DFT results

* TiNbC (space group R3m): GGA-PBEsol D_calc 6.341 g cm⁻³, average nearest-neighbor distance 2.120 Å, cell parameter a 3.093 Å, c lattice constant 14.48 Å, mean distance between the niobium site and the 3 closest atoms 2.164 Å
* InAlSb₂ (space group I4̄2d), +3% biaxial strain in the (001) plane: GGA-PBEsol (remark: without LO-TO splitting) maximum zone-center phonon frequency (no LO-TO splitting) 292 cm-1
* hexagonal lanthanum oxide (space group P3̄m1), +2% uniaxial strain along [0001]: PBE+D3(BJ) E(ε) − E(0) 1.906 meV per atom, σ_uniaxial (tensile > 0) 1.882 GPa
* AlP2N3 (space group C2/m), +1% biaxial strain in the (001) plane, other dimensions held: rev-vdW-DF2 average nearest-neighbor distance 1.723 Å, shortest N–neighbor distance in the first coordination shell 1.662 Å, largest N–ligand distance in the first coordination shell 1.893 Å